Simulation summary

vdW-DF2 run on Ge5SnY8 [I-4, no. 82], germanium-site antimony (site 1 of 2), substitution level 1/10 finished: density of states within about 0.4 eV of the Fermi level = 0.614 states/eV per atom
DFT (r2SCAN) run on Al4AsIn2Sb5 [P1, no. 1], neutral aluminum vacancy defect (site 3 of 4), supercell size: 24 atoms, reference: pure elements (remark: doubtful) finished: formation energy = 2.71 eV